Computed values

PbO2 (plumbic oxide) [I4/m], -1.5% uniaxial strain along [110]
functional: r2SCAN
energy relative to the unstrained cell: 0.444 meV/atom
uniaxial stress, positive in tension: -0.526 GPa

Ag2ZnSiS4 [Pmn21], +2% biaxial strain in the (001) plane, other dimensions held
functional: PBEsol
energy relative to the unstrained cell: 7.442 meV/atom
mean in-plane stress, positive in tension: 2.835 GPa

ordered AlP0.75Sb0.25 [Amm2], -2.4% uniaxial strain along [100]
functional: PBEsol
energy relative to the unstrained cell: 4.489 meV/atom
uniaxial stress, positive in tension: -2.494 GPa

Ra2ZrSnO6 [Fm-3m], +1% biaxial strain in the (001) plane
functional: PBEsol
energy relative to the unstrained cell: 2.766 meV/atom
mean in-plane stress, positive in tension: 2.946 GPa

NaCl-type magnesium selenide, +3.6% uniaxial strain along [001]
functional: LDA
energy relative to the unstrained cell: 8.268 meV/atom
uniaxial stress, positive in tension: 3.552 GPa

ZnO (zinc monoxide), -1% biaxial strain in the (10-10) plane
functional: PET-OMAD-S (machine-learned potential)
energy relative to the unstrained cell: 1.340 meV/atom
mean in-plane stress, positive in tension: -1.799 GPa

ZnWO4 [P2/c], -1% uniaxial strain along [010]
functional: AM05
energy relative to the unstrained cell: 0.422 meV/atom
uniaxial stress, positive in tension: -1.263 GPa

ordered In0.5Ga0.5Se0.5Te0.5 [P3m1], -1.5% biaxial strain in the (0001) plane, other dimensions held
functional: r²SCAN+D3(BJ)
energy relative to the unstrained cell: 4.034 meV/atom
mean in-plane stress, positive in tension: -1.480 GPa

CsHO [Cmc2_1], +3% biaxial strain in the (001) plane, other dimensions held
functional: LDA
energy relative to the unstrained cell: 6.241 meV/atom
mean in-plane stress, positive in tension: 1.968 GPa

Ra2AuInO4 [P4/mmm], +0.75% biaxial strain in the (110) plane
functional: r²SCAN+D3(BJ)
energy relative to the unstrained cell: 1.249 meV/atom
mean in-plane stress, positive in tension: 1.396 GPa

ordered Ba0.75Sr0.25O [Pm-3m], +1.5% shear strain between [110] and [001]
functional: r²SCAN+SOC
energy relative to the unstrained cell: 0.544 meV/atom
shear stress: 0.571 GPa

Ga2Al2N3P [Cmm2], +0.5% biaxial strain in the (001) plane
functional: PBEsol
energy relative to the unstrained cell: 0.412 meV/atom
mean in-plane stress, positive in tension: 1.062 GPa

ceria (ceric oxide) [Fm-3m], -1.5% uniaxial strain along [001]
functional: revTPSS
energy relative to the unstrained cell: 3.031 meV/atom
uniaxial stress, positive in tension: -4.576 GPa

Hf2ZrSSe5 [Cm], +2% biaxial strain in the (001) plane, other dimensions held
functional: rVV10
energy relative to the unstrained cell: 8.350 meV/atom
mean in-plane stress, positive in tension: 2.525 GPa

InGa2TeSe2 [P3m1], +3.6% biaxial strain in the (0001) plane
functional: r²SCAN+D3(BJ)
energy relative to the unstrained cell: 20.23 meV/atom
mean in-plane stress, positive in tension: 3.024 GPa

Cd2HgZn3S6 [P3m1], +1% biaxial strain in the (10-10) plane
functional: Stillinger-Weber (force field)
energy relative to the unstrained cell: 1.895 meV/atom
mean in-plane stress, positive in tension: 1.341 GPa

Bi2ScAlO6 [R3], +0.75% biaxial strain in the (0001) plane
functional: r²SCAN+D3(BJ)
energy relative to the unstrained cell: 1.432 meV/atom
mean in-plane stress, positive in tension: 2.502 GPa

Al4N3P [P-43m], +2.25% biaxial strain in the (001) plane, other dimensions held
functional: r2SCAN
energy relative to the unstrained cell: 13.68 meV/atom
mean in-plane stress, positive in tension: 7.553 GPa

PbGe2Te3 [Cm], +1% biaxial strain in the (001) plane
functional: r2SCAN
energy relative to the unstrained cell: 0.875 meV/atom
mean in-plane stress, positive in tension: 0.464 GPa

CsPbCO3F [P-6m2], +0.5% biaxial strain in the (0001) plane
functional: PET-OMat-S (machine-learned potential)
energy relative to the unstrained cell: 0.245 meV/atom
mean in-plane stress, positive in tension: 0.412 GPa

ordered Cd0.4Zn0.6S0.4Se0.6 [Imm2], +1.5% biaxial strain in the (001) plane, other dimensions held
functional: Stillinger-Weber (force field)
energy relative to the unstrained cell: 5.007 meV/atom
mean in-plane stress, positive in tension: 2.236 GPa

ordered In0.25Al0.5Ga0.25As0.5Sb0.5 [Pm], +1.5% biaxial strain in the (010) plane
functional: MS0
energy relative to the unstrained cell: 4.615 meV/atom
mean in-plane stress, positive in tension: 1.749 GPa

AgTlTe [Pnma], -0.8% biaxial strain in the (001) plane
functional: PBEsol
energy relative to the unstrained cell: 0.308 meV/atom
mean in-plane stress, positive in tension: -0.231 GPa

6H-carborundum, +1% biaxial strain in the (11-20) plane
functional: GFN1-xTB (tight binding)
energy relative to the unstrained cell: 3.153 meV/atom
mean in-plane stress, positive in tension: 4.430 GPa

Pd [Fm-3m], +1.6% uniaxial strain along [111], other dimensions held
functional: EAM (force field)
energy relative to the unstrained cell: 3.190 meV/atom
uniaxial stress, positive in tension: 4.255 GPa

LiAuH2 [R-3m], -1.5% uniaxial strain along [0001]
functional: PET-MAD-S 1.6 (machine-learned potential)
energy relative to the unstrained cell: 0.592 meV/atom
uniaxial stress, positive in tension: -1.245 GPa

SrTiO3 (strontium titanium trioxide) [P2_1/m], +1.5% uniaxial strain along [001]
functional: PBEsol
energy relative to the unstrained cell: 0.685 meV/atom
uniaxial stress, positive in tension: 0.927 GPa

TeAsCl [P6_3mc], +2.4% uniaxial strain along [1-100], other dimensions held
functional: PET-MAD-S 1.6+D3(BJ) (machine-learned potential)
energy relative to the unstrained cell: 3.027 meV/atom
uniaxial stress, positive in tension: 1.504 GPa

B4PAs2Sb [Pmm2], -0.5% biaxial strain in the (100) plane
functional: r2SCAN
energy relative to the unstrained cell: 0.835 meV/atom
mean in-plane stress, positive in tension: -1.807 GPa

Cd5ZnSSe5 [R3], +1% biaxial strain in the (0001) plane, other dimensions held
functional: r²SCAN+rVV10
energy relative to the unstrained cell: 2.127 meV/atom
mean in-plane stress, positive in tension: 1.244 GPa

CdI2-type silicon(IV) sulfide, +1.5% uniaxial strain along [11-20]
functional: optB88-vdW
energy relative to the unstrained cell: 2.300 meV/atom
uniaxial stress, positive in tension: 2.575 GPa

ordered Ba0.5Ca0.5S [R-3m], -0.8% biaxial strain in the (0001) plane
functional: LAK
energy relative to the unstrained cell: 1.074 meV/atom
mean in-plane stress, positive in tension: -0.760 GPa